Computed values

(101) tetragonal CaCoSb2 surface [P4/nmm], 7.8-Å-thick slab by HISS (remark: doubtful: it includes the strain energy of another functional's geometry) -> surface energy 0.44 J m-2
(100) tetragonal BaPd2Sb2 surface [P4/nmm], 4.7-Å-thick slab by DFT-PBEsol -> surface energy 0.71 J m-2
LaNi4Si2 [I4/mcm], (101) surface, 5.1 Å film by DFT-r2SCAN -> surface energy 1.46 J m-2
(0001) hexagonal InPd3 surface [P63/mmc], 6.8-Å-thick slab by MS-PBEl (remark: doubtful: it includes the strain energy of another functional's geometry) -> surface energy 1.25 J m-2
(100) tetragonal GdScSi surface [I4/mmm], 4.2-Å-thick slab by DFT-HSE06 (remark: doubtful: it includes the strain energy of another functional's geometry) -> surface energy 1.21 J m-2
Ba3Pd2Ga2 [Immm], (100) surface, 8.7 Å film by r2SCAN+SOC (remark: doubtful: it includes the strain energy of another functional's geometry) -> surface energy 0.61 J m-2
AgCuAl4 [P3m1], (11-20) surface, 8.5 Å film by DFT-HSE06 (remark: doubtful: it includes the strain energy of another functional's geometry) -> surface energy 1.04 J m-2
(110) monoclinic Ag8ScZn2 surface [C2/m], 4.0-Å-thick slab by PET-OMAD-S (machine-learned potential) -> surface energy 1.33 J m-2